{"compound": "trigonal Se", "space_group": "P3121", "system": "neutral H interstitial, 27-atom cell", "method": "r2SCAN+D3(BJ)", "remark": "doubtful", "net spin moment of the cell [μB]": 0.333, "largest spin moment on one atom [μB]": 0.094}
{"compound": "HfScSi", "space_group": "P63/mmc, #194", "system": "(10-10) surface plane, film 4.0 angstroms in thickness", "method": "PET-OMat-S (machine-learned potential)", "surface energy [J/m²]": 1.34}
{"compound": "Co3NiSi8", "space_group": "Pm-3m, #221", "system": "neutral point defect V_{Co}, 24-atom simulation cell, with respect to the elemental phases", "method": "WC", "remark": "doubtful: it includes the strain energy of another functional's geometry", "formation energy [eV]": 2.85}
{"compound": "CdO4Zn3", "space_group": "Pm, #6", "method": "GGA-PBEsol", "lattice constant a [Å]": 5.370, "lattice constant b [Å]": 3.300, "lattice constant c [Å]": 5.803, "density [g/cm³]": 6.017, "mean distance to the nearest neighbour [Å]": 1.991, "β of the conventional cell [°]": 90.47}